{"compound": "AgAlSe2", "space_group": "Amm2, no. 38", "method": "PBEsol", "remark": "doubtful: it relaxed to a cell whose proportions differ from the given one's by over 8%", "formation energy [eV per atom]": -0.44}
{"compound": "SrAgTeI", "space_group": "P4/nmm, no. 129", "method": "HSE06", "formation energy [eV per atom]": -1.14}
{"compound": "RuCu3Al", "space_group": "I4mm, no. 107", "method": "SCAN+rVV10", "remark": "doubtful: it includes the strain energy of another functional's geometry", "formation energy [eV per atom]": 0.01}
{"compound": "WNb2Pt", "space_group": "Amm2", "method": "HSE06", "remark": "doubtful: it includes the strain energy of another functional's geometry", "formation energy [eV per atom]": -0.22}